Computed values

1. the reaction CHOH* → HCO* + H* on Si-terminated C49-TiSi2(021) (axes a < c < b): rev-vdW-DF2 (remark: not checked against measurements) energy of reaction with all species adsorbed separately -0.65 eV
2. bare Ru(0001), reaction Hf(MeCp)2Me(OMe) → C14H19HfO* + H* (by C-H scission; Hf(MeCp)2Me(OMe) = methoxo(methyl)bis(methylcyclopentadienyl)hafnium) at a full inhibitor layer of butanal (bound by butanal → C4H7O* + ½ H2; 3.8 per nm²), 1.57 nm² cell: rev-vdW-DF2//r2SCAN+rVV10 (remark: not checked against measurements; a product has no bond to the surface, and might desorb; the inhibitors move aside, over an unknown barrier) adsorbed-product state energy with respect to the isolated reactants 0.75 eV
3. Si₂₇C₁₈O₄₅H₅₄ model of porous organosilicate glass (SiCOH) with two methyls for every three silicon atoms, reaction Si-CH3 + HCl → Si-Cl + CH4 of one molecule with one Si-CH3 bond, at a typical Si–C linkage of 1.83 Å, target Si bonded to 3 O and 1 C, leaving C to 3 H and 1 Si, with Si–C–X angles of 110°, 110° and 112°: PBE0-D3(BJ) on r2SCAN+rVV10 geometries (remark: the same calculation in r2SCAN+rVV10 missed its lab check on reaction energies; the glass is a bond-switching model) overall reaction energy from the separated molecule and glass to the reacted glass and gaseous by-product (negative if exothermic) -0.96 eV
4. *SiCl₃F → *SiCl₃ + *F on Mo₅Si₃(110) (Si-terminated): RPBE//rev-vdW-DF2 (remark: not checked against measurements) energy of reaction with all species adsorbed separately -0.18 eV
5. the reaction Al(CH3)3Cl* + WCl5* → Al(CH3)2Cl* + W(CH3)Cl5* on W(110): RPBE//rev-vdW-DF2 (remark: this method puts whole depositions too far uphill; a bond is so stretched that an adsorbate may be little more than its pieces) energy of reaction with all species adsorbed separately 2.64 eV
6. elementary step Ni(CH₃NC(CH₃)NCH₂)* ⟶ Ni* + CH₃NC(CH₃)NCH₂* on Al/Ni-terminated NiAl(110): RPBE//rev-vdW-DF2 (remark: this method puts whole depositions too far uphill) energy of reaction with all species adsorbed separately 0.30 eV
7. amorphous SiO₂ with 4.1 OH per nm², carrying the product of O-H* + MoO₂Br₂ → O-MoO₂Br* + HBr, reaction MoO2Br* + H2 → MoHOBr(OH)*, 1.45 nm² supercell: HSE06-D3(BJ)//r2SCAN+rVV10 (remark: not checked against measurements; one patch of a glass that a learned potential made; the slab has a lower form) adsorbed-product state energy with respect to the isolated reactants -0.14 eV
8. the reaction Ir(CH3)(CO)3* + H* → Ir(CO)3* + CH4* on Al/Ir-terminated IrAl(110): optB88-vdW//rev-vdW-DF2 (remark: this method puts whole depositions too far uphill) energy of reaction with all species adsorbed separately -0.16 eV
9. the reaction SiI3CH2CHCH2* → SiI2CH2CHCH2* + I* on Co/Si-terminated CoSi(100): RPBE//rev-vdW-DF2 (remark: not checked against measurements; a pose with a barely broken bond is lower) energy of reaction with all species adsorbed separately -1.45 eV
10. the reaction RuCl2(CO)3* + AlH3* → RuCl(CO)3* + AlH3Cl* on Al-terminated RuAl(100): r2SCAN+rVV10//rev-vdW-DF2 (remark: this method puts whole depositions too far uphill) energy of reaction with all species adsorbed separately -1.23 eV
11. amorphous HfO2 with 6.7 OH per nm², reaction O-H* + HfCp(NMe2)3 → O-Hf(C5H5)(NMe2)2* + HNMe2 (HfCp(NMe2)3 = (cyclopentadienyl)tris(dimethylamido)hafnium) at a full inhibitor layer of ethanol (bound by EtOH + OH* → C2H5O* + H2O; 5.9 per nm²), 1.19 nm² cell: rev-vdW-DF2//r2SCAN+rVV10 (remark: not checked against measurements; a surface atom is drawn up, over an unknown barrier; one patch of a glass that a learned potential made) adsorbed-product state energy with respect to the isolated reactants 1.29 eV, net reaction energy with reactants and products at infinite separation 0.78 eV
12. otherwise H-covered (0001̄) surface of 4H-SiC, reaction SiH3* → SiH2* + H* (decomposition of an adsorbed fragment; the group's H moves to a surface C atom that is two bonds from its site) at two neighbouring top atoms (C-SiH3 and bare C), 0.98 nm² surface cell: HSE06-D3(BJ)//r2SCAN+rVV10 (remark: not checked against measurements) reaction energy -0.53 eV
13. SiBr₂CH₃* dissociation to CH₃* + SiBr₂* on Si-terminated MoSi₂(112) (tetragonal phase): optB88-vdW//rev-vdW-DF2 (remark: not checked against measurements) energy of reaction with all species adsorbed separately -0.11 eV
14. a-Al₂O₃ with an OH site density of 7.2 sites/nm², reaction Mo(CO)6 → Mo(CO)5* + CO at a full inhibitor layer of HCOOH (bound by HCOOH + OH* → CHO2* + H2O; 4.5 per nm²), 1.11 nm² supercell: r2SCAN+rVV10 (remark: not checked against measurements; one patch of a glass that a learned potential made; the slab has a lower form) adsorbed-product state energy with respect to the isolated reactants 1.27 eV, net reaction energy with reactants and products at infinite separation 1.45 eV
15. CHCCHCHCC* + O* → CCCHCHCC* + OH* on Mo(110): rev-vdW-DF2 (remark: not checked against measurements) energy of reaction with all species adsorbed separately 1.17 eV
16. dissociation of adsorbed cyclo[CCH₂CH₂CHCCH₂CH₂CH] into cyclo[CCH₂CH₂CHCCHCH₂CH]* and H* on Ir(111): optB88-vdW//rev-vdW-DF2 (remark: not checked against measurements) energy of reaction with all species adsorbed separately -0.33 eV
17. fluorosilicate glass (SiOF) with 7% F (modelled as Si36F8O68), reaction Si-O + H2 → Si-H + H-O of one molecule with one Si-O bond, at one 1.62 Å bond picked as typical, with the attacked Si bonded to 4 O, and the leaving O to 2 Si at an angle of 150° to the bond: PBE0-D3(BJ) on r2SCAN+rVV10 geometries (remark: the same calculation in r2SCAN+rVV10 missed its lab check on reaction energies; the glass is a bond-switching model) E(product) − E(empty glass) − E(free molecule) 1.16 eV
18. amorphous Si₂N₂O slab bearing NH₂ (1.7 nm⁻²), OH (3.4 nm⁻²) and NH (3.4 nm⁻²), reaction N-H* + SiH3Cl → N-SiH3* + HCl, 1.18 nm² supercell: r2SCAN+rVV10 (remark: not checked against measurements; its edge-sharing tetrahedra may be unusually reactive; one patch of a glass that a learned potential made; the slab has a lower form) net reaction energy with reactants and products at infinite separation 0.39 eV
19. *Ta(CH₃)Cl₂ → *Ta(CH₃)Cl + *Cl on TaSi₂(101̄2) (Si-terminated): r2SCAN+rVV10//rev-vdW-DF2 (remark: this method puts whole depositions too far uphill; the surface itself rearranges) energy of reaction with all species adsorbed separately 0.03 eV
20. bare TiN(100) slab, reaction NMe3 → C3H8N* + H* (by C-H scission, on the surface's metal atoms; NMe3 = trimethylamine), 1.16 nm² supercell: rev-vdW-DF2//r2SCAN+rVV10 (remark: not checked against measurements) adsorbed-product state energy with respect to the isolated reactants -0.03 eV
21. a-Si₃N₄ slab terminated by NH₂ (4.3 nm⁻²) and NH (4.3 nm⁻²), reaction Mo(CO)6 → Mo(CO)5* + CO at a full inhibitor layer of benzotriazole (bound by benzotriazole + NH2* → C6H4N3* + NH3; 3.4 per nm²), 1.16 nm² supercell: optB88-vdW//r2SCAN+rVV10 (remark: not checked against measurements; its edge-sharing tetrahedra may be unusually reactive; one patch of a glass that a learned potential made; the slab has a lower form) adsorbed-product state energy with respect to the isolated reactants 1.12 eV, net reaction energy with reactants and products at infinite separation 1.26 eV
22. NH₂/H-terminated Si(100)-(2×1) (one of each per dimer, all NH₂ on the same side of the dimer row), reaction Si-H* + SiMe3(NMe2) → Si-SiMe3* + HNMe2 (SiMe3(NMe2) = (dimethylamino)trimethylsilane), 1.18 nm² supercell: optB88-vdW//r2SCAN+rVV10 (remark: not checked against measurements) adsorbed-product state energy with respect to the isolated reactants -0.44 eV, net reaction energy with reactants and products at infinite separation 0.03 eV, by-product desorption energy 0.47 eV
23. the reaction Rh(CF3C(O)CC(CF3)O)* → Rh* + CF3C(O)CC(CF3)O* on Rh(111): rev-vdW-DF2 (remark: this method puts whole depositions too far uphill) energy of reaction with all species adsorbed separately 0.36 eV
24. IrCl3* + SiCl3* → IrCl2* + SiCl4* on the Si-terminated IrSi(011) surface (b < a < c): optB88-vdW//rev-vdW-DF2 (remark: this method puts whole depositions too far uphill; a bond is so stretched that an adsorbate may be little more than its pieces) energy of reaction with all species adsorbed separately 0.69 eV
25. a-SiO_x with x = 1.5 (simulation cell: Si₄₄O₆₆), reaction Si-O + HF → Si-F + H-O of one molecule with one Si-O bond, attack at the Si of one SiO4 unit, 1.64 Å bond taken as typical, leaving O shared by 2 Si with a bridging angle of 124°: rev-vdW-DF2 on r2SCAN+rVV10 geometries (remark: the same calculation in r2SCAN+rVV10 missed its lab check on reaction energies; the glass is a bond-switching model) E(product) − E(empty glass) − E(free molecule) 0.40 eV
26. the reaction CH2* → CH* + H* on Si-terminated NbSi2(10-12): rev-vdW-DF2 (remark: not checked against measurements) energy of reaction with all species adsorbed separately -0.16 eV
27. elementary step AlClI₃* → AlI₃* + Cl* at the Al/Rh-terminated (110) surface of RhAl: rev-vdW-DF2 (remark: this method puts whole depositions too far uphill) energy of reaction with all species adsorbed separately -0.40 eV
28. the reaction AlClF2* → AlF2* + Cl* on Al/Co-terminated CoAl(110): rev-vdW-DF2 (remark: this method puts whole depositions too far uphill) energy of reaction with all species adsorbed separately -0.23 eV
29. reaction Hf(Cp)* → Hf(cyclo[CCHCHCHCH])* + H* on Si-terminated HfSi(210) (axes b < c < a): RPBE//rev-vdW-DF2 (remark: this method puts whole depositions too far uphill) energy of reaction with all species adsorbed separately 0.77 eV
30. AlH(CH₃)₂* + ScCl₃* → AlH(CH₃)₂Cl* + ScCl₂* on Al₃Sc(111) (Al/Sc termination): rev-vdW-DF2 (remark: this method puts whole depositions too far uphill) energy of reaction with all species adsorbed separately 0.74 eV
31. Si₀.₅Ge₀.₅(100)-(2×1) with the dangling bond of each dimer atom saturated by one H, reaction Si-H* + SiMe3(NMe2) → Si-SiMe3* + HNMe2 (SiMe3(NMe2) = (dimethylamino)trimethylsilane), 1.22 nm² supercell: HSE06-D3(BJ)//r2SCAN+rVV10 (remark: not checked against measurements; one random arrangement of the alloy) adsorbed-product state energy with respect to the isolated reactants -0.52 eV, net reaction energy with reactants and products at infinite separation -0.17 eV, by-product desorption energy 0.35 eV
32. the reaction acac* + O* → CH3C(O)CHC(CH2)O* + OH* on Co(0001), acac: acetylacetonate: r2SCAN+rVV10//rev-vdW-DF2 (remark: not checked against measurements) energy of reaction with all species adsorbed separately 0.07 eV